When ordered W0.375Mo0.625N (P3m1, No. 156) (+2.4% uniaxial strain along [0001], other dimensions held) is calculated with r²SCAN (remark: doubtful), the strain energy per atom is 12.92 meV per atom.